Task: estimate the DFT-PBEsol result for Sc2Ag3 in I4/mmm.
Answer: lowest optical phonon at the zone centre (negative if imaginary) 92.62 cm⁻¹, resistivity from phonons at 300 K (along c) 20.74 μΩ cm, electron-phonon coupling constant λ 0.308 and electrons' mean free path at 300 K 6.638 nm

Q: What does DFT-PBEsol give for Sc2InYN4 in P4mm (remark: without LO-TO splitting)?
A: The top optical phonon is 605 cm⁻¹.